Task: estimate the r2SCAN result for the (100) surface of EuCrO4 in I41/amd (3.6 Å film).
Answer: specific surface energy 0.50 J m⁻²

Q: What does PBEsol give for a N atom occupying an O lattice site (site 1 of 3) in Ca2HfPbO6 in #14 (substitution level 1/24)?
A: The total spin moment ms of the cell is 1 Bohr magnetons and the maximum local spin moment is 0.661 Bohr magnetons.

Q: What does LDA give for the IrCuB(100) surface in #43 (8.6 Å thin film)?
A: The average DOS within approximately ±0.2 eV of the Fermi level is 0.342 states/eV per atom.

Q: What does vdW-DF-C09 give for the CaLaCo4P4(101) surface in #123 (10.6 Å thin film)?
A: The average DOS within approximately ±0.2 eV of the Fermi level is 0.757 states/eV per atom, the spin polarization P close to the Fermi level is 6.82 % and the maximum local spin moment is 0.181 Bohr magnetons.

Q: What does PBEsol give for the (110) surface of AuSb in Fm-3m (6.0 Å film)?
A: The average DOS within approximately ±0.2 eV of the Fermi level is 0.550 states/eV per atom.

Q: What does EAM (force field) give for the (110) surface of AuAgCu2 in Pmmm (4.4 Å film)?
A: The specific surface energy is 1.19 J m⁻².

Q: What does PBEsol give for Ta2C in Pnma?
A: The formation energy from the elements is -0.66 eV atom⁻¹.
In experiments on Ta2C (P-3m1), the formation enthalpy is -208.4 kJ/mol (298.15 K).

Task: estimate the TASK result for the CaHg2(11-20) surface in #191 (9.8 Å thin film).
Answer: E_vac − EF 3.29 eV

Task: estimate the HSE06+D3(BJ) result for TaMoS2Se2 in #10.
Answer: theoretical E_gap 0.00 eV

Task: estimate the r2SCAN result for K3H2F in P-3m1.
Answer: atomic volume 21.0 Å³/atom

Task: estimate the r2SCAN+SOC result for ordered Hf1.5Ti0.5BiP in #156.
Answer: theoretical E_gap 0.00 eV

Q: What does PBEsol give for ZrAu2Al in #194?
A: The formation energy from the elements is -0.61 eV atom⁻¹.